Simulation summary

PBE0-D3(BJ)/SMD//B3LYP-D4 run on aqueous reaction with reactants S(O)₂(OH)(OOH) and GeH(OH)₂(SiH₃) and products H₂SO₄ and GeH(OH)₂(OSiH₃), undissociated molecules at 1 mol/L in pure water, no explicit solvent (remark: checked against only a few measurements) finished: ΔG_rxn at 25 °C = -456.7 kJ mol⁻¹
LC-ωPBE-D3(BJ)/SMD//B3LYP-D4 run on aqueous reaction with reactants HOCl and SiH(OH)₂(SiH₃) and products HCl and Si(OH)₃(SiH₃), undissociated molecules at 1 mol/L in pure water, no explicit solvent (remark: checked against only a few measurements) finished: ΔG_rxn at 25 °C = -368.0 kJ mol⁻¹
DLPNO-CCSD(T)/CBS//B3LYP-D4 plus ωB97M-V/SMD solvation run on the aqueous reaction SiH2(NH2)2 + H2O → SiH(OH)(NH2)2 + H2, undissociated molecules at 1 mol/L in pure water, no explicit solvent (remark: checked against only a few measurements) finished: ΔG_rxn at 25 °C = -87.8 kJ mol⁻¹
ωB97M-V/C-PCM//B3LYP-D4 run on aqueous reaction S(O)2(OH)(OOH) + H16Si10 (SMILES [SiH2]1[SiH]2[SiH2][SiH]3[SiH2][SiH]1[SiH2][SiH]([SiH2]2)[SiH2]3) → H2SO4 + H16OSi10 (SMILES O[Si]12[SiH2][SiH]3[SiH2][SiH]([SiH2][SiH]([SiH2]3)[SiH2]1)[SiH2]2), undissociated molecules at 1 mol/L in pure water, no explicit solvent (remark: checked against only a few measurements) finished: ΔG_rxn at 25 °C = -413.5 kJ mol⁻¹
ωB97M-V/C-PCM//B3LYP-D4 run on the aqueous reaction HF + GeF(OH)(SiH3)2 → GeF2(OH)(SiH3) + SiH4, undissociated molecules at 1 mol/L in pure water, no explicit solvent (remark: checked against only a few measurements) finished: ΔG_rxn at 25 °C = -67.2 kJ mol⁻¹
ωB97M-V/C-PCM//B3LYP-D4 run on aqueous reaction with reactants HF and Si(OH)₃(PH₂) and products SiF(OH)₃ and PH₃, undissociated molecules at 1 mol/L in pure water, no explicit solvent (remark: checked against only a few measurements) finished: ΔG_rxn at 25 °C = -135.2 kJ mol⁻¹
PBE0-D3(BJ)/SMD//B3LYP-D4 run on reaction SiF₃(Si(GeH₃)₂(SiH₃))(aq) + H₂O₂(aq) → SiF₃(OSi(GeH₃)₂(SiH₃))(aq) + H₂O(aq), undissociated molecules at 1 mol/L in pure water, no explicit solvent (remark: checked against only a few measurements) finished: ΔG_rxn at 25 °C = -476.7 kJ mol⁻¹
LC-ωPBE-D3(BJ)/SMD//B3LYP-D4 run on the aqueous reaction HF + Ge(OH)3(NHGeF3) → GeF4 + Ge(OH)3(NH2), undissociated molecules at 1 mol/L in pure water, no explicit solvent (remark: checked against only a few measurements; the continuum hydrates HF too weakly) finished: ΔG_rxn at 25 °C = 2.3 kJ mol⁻¹